First-principles data

## 4H-SiC (space group #186), Ca substitutional on Si, 4H polytype, charge +1, spin 3/2, on the quasi-cubic site of Si, about Cs symmetry, nucleus: Ca with 5 C at 2.24 to 2.98 Å, part of the defect, 2.25 Å from the atom with the most spin
PBEsol on HSE06 geometries results
remark: a state with opposed spins is lower; the ground state is unsure; the isotropic part lacks core polarization
isotropic ⁴³Ca hyperfine coupling a: 1.96 MHz
axial ⁴³Ca hyperfine coupling b (A∥ = a + 2b): 0.58 MHz

## Me2Si(NMe2)2 on the clean Cu(100) surface, adsorbed without dissociation, 0.99/nm²
r2SCAN+rVV10 results
deformation energy of the surface: 0.20 eV
deformation energy of the adsorbate: 0.57 eV
interaction energy of the deformed adsorbate and surface: -2.14 eV
nonlocal dispersion term of the adsorption energy: -0.82 eV

## single H trapped at an O vacancy in amorphous In–Sb–O with an In:Sb cation ratio of 5:1, average over sites
r2SCAN + transition-state theory results
remark: a learned potential made the glass; not checked against measurements; in r2SCAN it would probably ionise first at some sites
log10 of the lowest-barrier hop's rate per second (charge +1, from H on metal to a hydroxyl, at 100 °C): 2.4
log10 of the lowest-barrier hop's rate per second (charge +1, from H on metal to a hydroxyl, at 250 °C): 5.3
log10 of the lowest-barrier hop's rate per second (charge +1, from H on metal to a hydroxyl, at 400 °C): 7.1

## BaTiO3-based perovskite alloy with 2 Sr on the Ba sublattice and 2 Hf on the Ti sublattice per 8 formula units, single SQS, zero stress, Cm, pseudocubic a ≤ b ≤ c, monodomain, 0 K, clamped
DFT (PBEsol) results
remark: the same calculation in r2SCAN+rVV10 missed its lab check; the cell is polar, so this may be a frozen ferroelectric's response
permittivity between fields of ±1 MV/cm (along b): 65.5
polarization induced by 1 MV/cm (along b, in the stiffer sense): 4.49 μC/cm²
energy density stored at 1 MV/cm (along b, in the stiffer sense): 2.17 J/cm³
polarization induced by 1 MV/cm (along b, in the softer sense): 6.93 μC/cm²
energy density stored at 1 MV/cm (along b, in the softer sense): 4.02 J/cm³

## gaseous SbCl2(OtBu), name: (tert-butoxo)dichloroantimony
PBE0-D3(BJ)//ωB97X-D3(BJ) results
remark: not checked against measurements; the ion is at best metastable
adiabatic ionization energy: 9.18 eV

## (-111)-oriented monoclinic HfO2 after surface hydroxylation (2.3 × 10¹⁴ terminal and 2.3 × 10¹⁴ bridging OH groups/cm²), C atom (bonded to H, 2 C and Hf; one of 10 alike) of intact adsorbed HfCp2Cl2, at a coverage of 0.76/nm²
PBEsol ΔSCF on r2SCAN+rVV10 geometries results
remark: not checked against measurements
core-level C 1s binding-energy shift (relative to C bonded to H, 2 C and Hf in gaseous HfCp2Cl2): -0.96 eV

## TiN (space group #225), random substitution of titanium by molybdenum, concentration 6% on the titanium sublattice, 2.9 per 100 sites overall
r2SCAN on PBEsol geometries results
density of states at the Fermi level: 0.38 states/(eV atom)

## perovskite-type CaTiO3 co-doped on the Ti sublattice with 1 Mg and 2 Nb per 8 formula units, lowest-energy configuration found, zero stress, space group P1, pseudocubic axes with a ≤ b ≤ c
DFT-LDA results
remark: not checked against measurements
lattice constant a: 3.785 Å
lattice constant b: 3.801 Å
lattice constant c: 3.816 Å
volume per formula unit: 54.87 Å³
mean bond angle at the anions that join octahedra: 151.2 degrees
largest deviation of a cell angle from 90°: 1.6 degrees

## the gas-phase oxidative addition Rh(C2H4)2(acac) + SiH2Cl2 → RhH(SiHCl2)(C2H4)2(acac), acac: acetylacetonate
ωB97X-D3(BJ) results
remark: a species has a lower, rearranged form
reaction entropy at 298 K and 1 bar: -164.9 J/(mol K)
zero-point contribution to the reaction enthalpy: 4.9 kJ/mol

## adsorbed Ir monomer at a type-B step (triangular microfacet) on Al(111)
RPBE results
remark: the adatom is metastable, as it's lower once it enters or rearranges the surface
energy at the step's foot relative to the terrace: -1.298 eV

## BAs:Si (F-43m, N_Si = 5.7×10²⁰ cm⁻³, 1.56% of As sites), regularly spaced neutral dopants, constrained to the pristine r2SCAN cell, no SO coupling
DFT (r2SCAN) results
remark: not checked against measurements
Fermi level below the valence band edge (undoped host with as many holes in rigid bands): 0.252 eV
density of states at the Fermi level (undoped host with as many holes in rigid bands): 3.5e+21 per eV per cm³

## wurtzite AlN (space group #186), complex of a Ge substitutional on Al and the N vacancy, charge -3, spin 1/2, about Cs symmetry, nucleus: Al with 3 N at 1.91 to 1.92 Å and 1 Ge at 2.37 Å, 2.37 Å from the atom with the most spin
r2SCAN on HSE06 geometries results
quadrupole coupling eQVzz/h of ²⁷Al: -4.61 MHz
net spin on the atom (in its Voronoi cell): 0.025 electrons

## Mn-doped Σ5 (001) twist grain boundary of fcc Ir, boundary loaded with 1.35 solute atoms per nm²
DFT (r2SCAN) results
remark: this method missed its lab check; the functionals disagree on the sign
segregation energy from its most stable site in bulk Ir (negative if bound) (most stable site): -0.21 eV

## N on Si's site near the interface of SiO2 on Si(001), 1.4 Å into the Si from interface 2, at a site bonded to 4 Si, Fermi level at the VBM of Si, against N2 molecules and Si
DFT (r2SCAN) results
remark: one site in one model; not checked against measurements
formation energy (charge +1): 0.53 eV
formation energy (charge 0): 0.47 eV
formation energy (charge -1): 1.19 eV

## adsorbed Al(C2H5)3 on the Al/Cu-terminated (001) facet of the η2 phase of CuAl (lattice parameters a > c > b)
r2SCAN+rVV10//rev-vdW-DF2 results
remark: the same calculation in rev-vdW-DF2 missed its lab check on binding energies; some starts fell apart, so it may be short-lived
harmonic free energy of adsorption at 10 Pa (200 °C): -0.29 eV
harmonic free energy of adsorption at 10 Pa (300 °C): 0.00 eV
harmonic free energy of adsorption at 10 Pa (400 °C): 0.29 eV

## amorphous mixed oxide of indium, gallium and zinc in the atomic proportions 1:4:1, O atom (bonded to 3 Ga; 2.68 Å from the defect) at an O vacancy (charge 0; the missing O was bonded to 2 Ga and 1 Zn; nearest metals Ga at 1.5 Å, Ga at 1.6 Å, Zn at 2.7 Å, Ga at 3.0 Å and Ga at 3.5 Å)
DFT (r2SCAN) results
remark: such values missed their lab check; a learned potential made the glass
quadrupole coupling C_Q of ¹⁷O: 5.40 MHz
field-gradient asymmetry η: 0.18

## bilayer of GaSe-type GaInTe2 (Te-Ga-In-Te from the bottom) in AbbA CbbC stacking, stacking listed bottom to top, anions in uppercase
optB86b-vdW results
remark: not checked against measurements
valence band maximum relative to the vacuum above: -5.206 eV
conduction band minimum relative to the vacuum above: -4.409 eV

## (001)-oriented SnF4 surface, reaction Sn(C2H5)3* + F* + C2H6(g) → Sn(C2H5)4* + HF(g) at a top Sn atom (originally bonded to 6 F), surface unit cell of 1.65 nm²
RPBE//r2SCAN+rVV10 results
remark: not checked against measurements; a ligand is more a radical than an anion; a state is an ion pair, not a neutral adsorbed molecule; a state may be metastable; its electronic state is in doubt
reaction energy of the ligand's uptake: 2.62 eV

## zinc-blende CdTe (space group #216), complex of a Na substitutional on Cd and the Te vacancy, charge -1, atom: Na with 3 Te at 3.04 to 3.07 Å and 2 Cd at 3.53 Å, part of the defect
PBEsol ΔSCF on r2SCAN geometries results
remark: such values missed their lab check, which had only other elements
core-level Na 1s binding-energy shift (relative to Na on Cd's site at charge -1): 0.88 eV

## amorphous InGaZnO4 of low density (5.24 g/cm³), O atom (neighbours Ga at 1.80 Å (which has 4 O), Zn at 1.91 Å (2 O), In at 2.12 Å (5 O); 3.22 Å from the defect) at an O vacancy (charge 0; the missing O was bonded to 2 In, 1 Ga and 1 Zn; nearest metals Ga at 1.6 Å, Zn at 1.7 Å, In at 2.5 Å, In at 3.2 Å and Ga at 3.8 Å), 1 eV broadening, energy scale calibrated to ZnO's measured peak
r2SCAN with half a core hole results
remark: such values missed their lab check; a learned potential made the glass
onset of the O K-edge absorption (where the cross-section reaches 0.25 Mb): 531.33 eV
centroid of the O K-edge absorption (over 528 to 548 eV): 539.19 eV
peak energy of the O K-edge absorption (1st of 2 peaks): 534.0 eV
peak energy of the O K-edge absorption (2nd of 2 peaks): 541.1 eV

## a-GaZnO (Ga:Zn = 1:2), Ga atom (bonded to 4 O; 2.55 Å from the defect) at interstitial H (charge -1; as H on metal; nearest metals Ga at 1.5 Å, Ga at 2.6 Å, Zn at 2.9 Å, Zn at 3.0 Å and Ga at 3.1 Å)
LAK on r2SCAN geometries results
remark: such values missed their lab check; a learned potential made the glass; usually not the lowest form at this charge; includes a lasting rearrangement of the glass
quadrupole coupling C_Q of ⁷¹Ga: 8.0 MHz

## Co (space group P63/mmc), free-standing 1.19 nm thick (0001) film, 6 atomic layers, with 9.6 N atoms/nm² adsorbed in an ordered layer on the top face, 300 K, current along [1-100]
RPBE on rescaled PBEsol geometries results
remark: not checked against measurements
ballistic conductance per width (Fermi level shifted by -0.2 eV): 14.4 G₀/nm
ballistic conductance per width (Fermi level shifted by -0.1 eV): 14.4 G₀/nm
ballistic conductance per width (Fermi level shifted by +0.1 eV): 15.1 G₀/nm
ballistic conductance per width (Fermi level shifted by +0.2 eV): 15.6 G₀/nm

## hydroxylated m-ZrO2(-111) slab with 4.5 bridge-bonded OH per nm² of surface, C atom (bonded to 3 H and C) of intact adsorbed EtCOOH, at a coverage of 0.75/nm²
r2SCAN on r2SCAN+rVV10 geometries results
remark: at best metastable, as a reacted form is lower; a bond of the surface opens
Bader charge of C (ground state): 0.07 e
Bader charge of C (with the core hole, counting its charge): -1.09 e
adsorbate's gain of Bader electrons with the core hole (which overstates the charge transfer): 0.09

## the gas-phase dissociative ionization e⁻ + IrCp(CO)(thf) → IrCp(CO) + THF⁺ + 2 e⁻, thf: tetrahydrofuran
r2SCAN-D4//ωB97X-D3(BJ) results
remark: not checked against measurements; a ground state's spin is unsure
thermochemical threshold energy at 0 K: 9.98 eV

## SiH2CH3 adsorbed at Ni/Si-terminated NiSi(111) with 1.3 nm⁻² of pre-adsorbed iPr-amd, 1.54 nm² cell, iPr-amd: N,N'-diisopropylacetamidinate
rev-vdW-DF2 results
shortest bond from adsorbate Si to surface Si: 2.36 Å
C-H bond length within the adsorbate: 1.10 Å
C-Si bond length within the adsorbate: 1.89 Å
Si-H bond length within the adsorbate: 1.50 Å

## antipolar orthorhombic (Pbca) Hf0.5Zr0.5O2 doped with 12.5 cat.% Y, charge-compensated by oxygen vacancies on 3.12% of the O sites, in-plane cell vectors of the polar phase's (111) plane scaled by +2% biaxial strain, own orientation of lowest energy, one special quasi-random Hf14Zr14Y4O62 cell
r2SCAN+rVV10 results
remark: not checked against measurements; the polar phase is strongly distorted
energy relative to the polar Pca21 film: -8.8 meV per formula unit

## ordered Hf0.5Zr0.5O2 (space group #7), complex of a F substitutional on O and a La substitutional on Zr, polar orthorhombic phase, Hf and Zr in alternate (001) planes, charge +1, spin 1/2, on the O site with 2 Hf and 1 Zr at a mean 2.11 Å, about C1 symmetry, nucleus: O with 1 O at 2.07 Å, 2 Hf at 2.20 to 2.33 Å and 2 Zr at 2.21 to 2.26 Å, 2.07 Å from the atom with the most spin
PBEsol on HSE06 geometries results
remark: a lower, rearranged state exists
isotropic ¹⁷O hyperfine coupling a: -48.7 MHz
axial ¹⁷O hyperfine coupling b (A∥ = a + 2b): -56.6 MHz
quadrupole coupling eQVzz/h of ¹⁷O: -5.28 MHz
net spin on the atom (in its Voronoi cell): 0.358 electrons

## the aqueous reaction SiF(SiH3)3 + HOCl → HCl + SiF(SiH3)2(OSiH3), undissociated molecules at 1 mol/L in pure water, no explicit solvent
DLPNO-CCSD(T)/CBS//B3LYP-D4 plus ωB97M-V/SMD solvation results
remark: checked against only a few measurements
Gibbs energy of reaction at 25 °C: -436.2 kJ/mol

## uncoated beta-Ga2O3(010), ordered monolayer of the amine C10H6F17N (R-NH2 → RNH2*, R = 1H,1H,2H,2H-perfluorodecyl)
optB88-vdW on rev-vdW-DF2 geometries results
remark: this kind of calculation missed its lab check
packing density with the lowest energy per molecule (out of 1.46 and 2.91): 1.46 molecules/nm²

## clean platinum (111) surface, ordered monolayer of the phosphonic acid C11H26NO3P (R-PO(OH)2 → RPO3H* + ½ H2, R = 11-aminoundecyl), grafting density 3.75 molecules/nm², 1 per simulation cell
BEEF-vdW on rev-vdW-DF2 geometries results
remark: not checked against measurements
reaction energy per molecule (from the uncoated surface and the gas, negative if favourable): -1.07 eV
work function of the uncoated surface: 5.92 eV

## Sb2Te3, primary knock-on tellurium atom, tetradymite-type host, struck atom bonded to 3 Sb, 140-atom supercell, 0 K, lattice from r2SCAN+rVV10, kick about 3° from [10-10], 64° from a neighbour bond, straight-line path 1.8 Å from the Sb atom 4.9 Å ahead
r2SCAN molecular dynamics results
greatest kinetic energy of any other atom (after a recoil of 6.91 eV): 0.7 eV
greatest kinetic energy of any other atom (after a recoil of 7.57 eV): 0.9 eV
greatest kinetic energy of any other atom (after a recoil of 8.29 eV): 1.0 eV

## N-adsorbed Rh(111) (θ = 16.1 N/nm², initially adsorbate-free surface), surface unit cell of 0.75 nm²
r2SCAN+rVV10 results
remark: a rebuilt layer, which a real surface needn't reach; r2SCAN+rVV10's magnetism here may be an artefact
mean Bader charge before the modification (surface Rh bonded to 1 N of the added atoms): 0.03 e
mean Bader charge after the modification (surface Rh bonded to 1 N of the added atoms): 0.20 e
mean length of the intact back bonds to Rh before the modification (surface Rh bonded to 1 N of the added atoms): 2.672 Å
mean length of the intact back bonds to Rh after the modification (surface Rh bonded to 1 N of the added atoms): 2.726 Å